Simulation summary

Within PET-OMat-S (machine-learned potential), Pt₂AgGa (P4/mmm) is found to have a polycrystalline shear modulus in the Voigt-Reuss-Hill approximation of 52.89 GPa, an E_Hill of 142.6 GPa, a C11 of 259.9 GPa, a C12 of 92.03 GPa, a C13 of 124.9 GPa and a C33 of 204.0 GPa.
Within AM05, TaW (Cmmm) is found to have a density of states within about 0.2 eV of the Fermi energy of 0.755 states/eV per atom and a ⟨vF⟩ of 6.379 10⁵ m/s.